Calculated properties

B3LYP-D4/C-PCM gives aqueous-phase GeH₂(OH)-SiH₃ (reactant, before attack at the bond written as a dash) a Ge-Si distance (bond to the leaving group) of 2.390 Å.
B3LYP-D4/C-PCM predicts that the first transition state in the aqueous oxidation of the Ge-Si bond of GeH2(SiH3)-SiH3 (a cluster model of SiGe) by H2O2 (3 further explicit waters, etchant at 1 mol/L, multistep oxidation; at this point: Si-O forms and 2 H transfers) has a Ge-Si distance (bond to the leaving group) of 2.412 Å and a magnitude of the imaginary frequency of 322 cm-1.
B3LYP-D4/C-PCM gives the second transition state in the aqueous oxidation of the Ge-Si bond of GeF3-SiH3 (a cluster model of SiGe) by HO2⁻ (3 further explicit waters, etchant at 1 mol/L, multistep oxidation; at this point: Ge-O forms and O-O breaks) a Ge-Si distance (bond to the leaving group) of 4.484 Å, a magnitude of the imaginary frequency of 451 cm-1, a Ge-O distance (forming bond) of 2.204 Å and an angle between the forming bond and the bond to the leaving group of 23 degrees.
B3LYP-D4/C-PCM gives TS1 (Ge(SiH₃)(OH)₂-SiH₃ + HF, Ge–Si cleavage, SiGe cluster model, aq.) (3 further explicit waters, etchant at 1 mol/L, associative path; at this point: Ge-F forms and 2 H transfers) a Ge-Si distance (bond to the leaving group) of 2.387 Å, a magnitude of the imaginary frequency of 644 cm-1, a Ge-F distance (forming bond) of 2.518 Å and an angle between the forming bond and the bond to the leaving group of 75 degrees.
B3LYP-D4/C-PCM gives the first intermediate in the aqueous cleavage of the Ge-Si bond of Ge(GeH3)(SiH3)(OH)-SiH3 (a cluster model of SiGe) by OH⁻ (3 further explicit waters, etchant at 1 mol/L, associative path; at this point: adduct) a Ge-Si distance (bond to the leaving group) of 2.392 Å.
B3LYP-D4/C-PCM gives the intermediate species in Ge–Si bond rupture through attack of HF₂⁻ on GeH₂(OH)-SiH₃ (a molecular model of SiGe) in aqueous medium (3 further explicit waters, etchant at 1 mol/L, direct path with no adduct; at this point: with the bond broken and a new group on the center) a Ge-Si distance (bond to the leaving group) of 4.330 Å, a Ge-F distance (new bond) of 1.809 Å and an angle between the new bond and the bond to the leaving group of 73 degrees.
B3LYP-D4/C-PCM gives the second intermediate in the aqueous cleavage of the Ge-Si bond of Ge(OSiH3)2(SiH3)-SiH3 (a cluster model of SiGe under its native oxide) by OH⁻ (3 further explicit waters, etchant at 1 mol/L, associative path; at this point: with the bond broken and a new group on the center) a Ge-Si distance (bond to the leaving group) of 3.988 Å.
B3LYP-D4/C-PCM gives the first intermediate in the aqueous oxidation of the Ge-Si bond of Ge(OSiH3)(SiH3)2-SiH3 (a cluster model of SiGe under its native oxide) by H2O2 (3 further explicit waters, etchant at 1 mol/L, multistep oxidation; at this point: with the bond whole) a Ge-Si distance (bond to the leaving group) of 2.826 Å.
B3LYP-D4/C-PCM gives the transition state in the aqueous cleavage of the Ge-Si bond of Ge(SiH3)F2-SiH3 (a cluster model of SiGe) by HF (3 further explicit waters, etchant at 1 mol/L, direct path with no adduct; at this point: Ge-F forms, Ge-Si breaks and 3 H transfers) a Ge-Si distance (bond to the leaving group) of 3.360 Å, a magnitude of the imaginary frequency of 440 cm-1, a Ge-F distance (forming bond) of 1.773 Å and an angle between the forming bond and the bond to the leaving group of 88 degrees.
B3LYP-D4/C-PCM gives the transition state in the aqueous cleavage of the Ge-Si bond of GeH2(SiH3)-SiH3 (a cluster model of SiGe) by H2F3⁻ (3 further explicit waters, etchant at 1 mol/L, direct path with no adduct; at this point: Ge-F forms, Ge-Si breaks and 2 H transfers) a Ge-Si distance (bond to the leaving group) of 3.301 Å, a magnitude of the imaginary frequency of 938 cm-1, a Ge-F distance (forming bond) of 1.867 Å and an angle between the forming bond and the bond to the leaving group of 176 degrees.
B3LYP-D4/C-PCM predicts that the third transition state in the aqueous oxidation of the Ge-Si bond of Ge(SiH3)(OH)2-SiH3 (a cluster model of SiGe) by HO2⁻ (2 further explicit waters, etchant at 1 mol/L, multistep oxidation; at this point: Ge-Si breaks) has a Ge-Si distance (bond to the leaving group) of 2.897 Å and a magnitude of the imaginary frequency of 41 cm-1.
B3LYP-D4/C-PCM predicts that the second intermediate in the aqueous oxidation of the Ge-Si bond of Ge(OSiH3)2(SiH3)-SiH3 (a cluster model of SiGe under its native oxide) by peracetic acid (3 further explicit waters, etchant at 1 mol/L, multistep oxidation; at this point: with the bond whole) has a Ge-Si distance (bond to the leaving group) of 2.457 Å.
B3LYP-D4/C-PCM gives the second intermediate in the aqueous oxidation of the Ge-Si bond of Ge(OH)3-SiH3 (a cluster model of SiGe) by HO2⁻ (3 further explicit waters, etchant at 1 mol/L, multistep oxidation; at this point: with the bond broken and nothing in its place) a Ge-Si distance (bond to the leaving group) of 5.909 Å.
B3LYP-D4/C-PCM predicts that the second intermediate in the aqueous cleavage of the Ge-Si bond of Ge(OH)2F-SiH3 (a cluster model of SiGe) by F⁻ (3 further explicit waters, etchant at 1 mol/L, associative path; at this point: with the bond broken and a new group on the center) has a Ge-Si distance (bond to the leaving group) of 4.103 Å.
B3LYP-D4/C-PCM predicts that the first transition state in the aqueous oxidation of the Ge-Si bond of Ge(SiH3)2(OH)-SiH3 (a cluster model of SiGe) by HO2⁻ (3 further explicit waters, etchant at 1 mol/L, multistep oxidation; at this point: Si-O forms) has a Ge-Si distance (bond to the leaving group) of 2.402 Å and a magnitude of the imaginary frequency of 39 cm-1.
B3LYP-D4/C-PCM gives the second transition state in the aqueous oxidation of the Ge-Si bond of GeH2-Si on an edge of a ten-atom cage cut from silicon and capped with H, as on a (100) face, with Si elsewhere (a cluster model of SiGe) by HO2⁻ (3 further explicit waters, etchant at 1 mol/L, multistep oxidation; at this point: Ge-O forms, Ge-Si breaks and O-O breaks) a Ge-Si distance (bond to the leaving group) of 2.892 Å, a magnitude of the imaginary frequency of 394 cm-1, a Ge-O distance (forming bond) of 2.616 Å and an angle between the forming bond and the bond to the leaving group of 36 degrees.